wurtzite cadmium selenide (P6_3mc) by EV93 => computed E_gap 1.28 eV [measured: band gap = 1.74 eV (α, 298 K)]